crystal & symmetry & system & functional & remark & result \\
\hline
Pb₃Sn₂SeTe₄ & I4/mmm, #139 & - & r2SCAN & doubtful: the gap is so narrow that the bands may be inverted & harmonic average of the effective mass of holes over crystal directions 0.083 mₑ \\
Mn₃Pd₁₂Sb & P4/mmm, #123 & V_Mn⁰ (site 1 of 2), supercell size: 32 atoms, reference: pure elements & r2SCAN+rVV10 & doubtful: it includes the strain energy of another functional's geometry & formation energy E_f 3.07 eV \\
SrMgCu₂Si₂ & P3̄m1, #164 & Hᵢ⁰, supercell size: 24 atoms, reference: pure elements & PBEsol & - & formation energy E_f -0.36 eV \\
MgY2Te4 & I41/amd & Ag substituting for Mg, 1 in 4 & MACE-MPA-0 (machine-learned potential) & - & substitution energy 1.42 eV \\
Hf₂ZrCoCu₂Al₃ & Amm2, #38 & (010) surface plane, 11.1 Å thin film & r2SCAN & - & average nearest-neighbor distance 2.480 Å; z_max − z_min of the slab's atomic positions 9.723 Å; smallest interatomic separation 2.350 Å \\
Zr3Ga5 & Cmcm & Hg substituting for Ga (site 1 of 3), 1 in 20 & SOGGA & - & average DOS within approximately ±0.4 eV of the Fermi level 0.400 states/eV per atom \\
K2NaZnF6 & Fm-3m & (110) surface, 11.7 Å film & LDA & - & average DOS within approximately ±0.2 eV of the Fermi level 0.729 states/eV per atom \\
Ti₂CrZn & P4/mmm, #123 & Ta_Ti, 1-in-16 replacement & PET-OMat-S (machine-learned potential) & - & substitution energy 0.24 eV \\
NbIr₃ & P6₃/mmc, #194 & (101̄0) surface plane, 9.6 Å thin film & rev-vdW-DF2 & - & calculated band gap E_g 0.00 eV \\
Sr2PbO4-type Cd2SnO4 & - & Re substituting for Sn, 1 in 4 & r2SCAN+D3(BJ) & doubtful: differences from other cells or methods may come from unequal k-meshes, smearings or other settings & largest single-site spin moment (m_max) 1.699 Bohr magnetons \\
LaCo4B4 & P42/n & (001) surface, 3.8 Å film & r2SCAN & - & specific surface energy 2.62 J m⁻² \\
TaMo₃S₇Se & P3m1, #156 & Br_S (site 3 of 7), 1-in-28 replacement & rVV10 & - & average DOS within approximately ±0.4 eV of the Fermi level 0.145 states/eV per atom \\
Ta₄WRu & P4/mmm, #123 & - & PET-OMat-S (machine-learned potential) & without LO-TO splitting & highest Γ-point phonon frequency 196 cm^-1 \\
Hf₄Ta₃C₇ & C2/m, #12 & - & rev-vdW-DF2 & - & average DOS within approximately ±0.4 eV of the Fermi level 0.242 states/eV per atom \\
In₇P₅Sb₂ & R3m, #160 & V_In⁰ (site 2 of 7), 42 atoms/cell & N12 & doubtful: the moment doesn't fit the electron count, so bands are partly filled on this k-mesh & total magnetic moment per cell 1.859 Bohr magnetons; largest single-site spin moment (m_max) 0.223 Bohr magnetons \\
Cd₂HgSeTe₂ & Cmc2₁, #36 & - & HSE06 & - & cell volume per atom 33.2 Å³/atom \\